First-principles data

We ran GW (G0W0 from PBE) on Rb₃PSe₄ in I4̄3m (on the lattice of Rb3SbSe4) and found that its computed energy gap is 3.43 eV.

We ran hybrid DFT (HSE06) on CdP₂ in Pna2₁ and found that its computed energy gap is 2.11 eV. When CdP2 (phase not stated) is measured, the band gap is 2.02 eV.